According to PBEsol ΔSCF on r2SCAN+rVV10 geometries, a Cl atom (bonded to Hf; accepting an H bond from O; one of 3 alike) of intact adsorbed HfCl4 on a-Ta2O5 (4.7 OH/nm²) (coverage 0.79 per nm²) (remark: not checked against measurements; one small patch, and a learned potential made the glass; the surface is metastable, as it has a lower form) has a Cl 2p3/2 BE shift (reference: Cl attached to Hf in HfCl4 vapor) of -3.05 eV.

At the ωB97M-V/SMD//B3LYP-D4 with 12 explicit outer waters level, Br⁻ coordination to aqueous [Ru(H2O)6]²⁺ forming [RuBr(H2O)5]⁺ and releasing H2O (remark: this method missed its lab check; the method's mean absolute error on like measurements is 2.5 log units; a structure keeps a stray imaginary mode) shows a log K for binding at 25 °C of 0.7 and a ΔG°_rxn(25 °C) of -4.0 kJ/mol.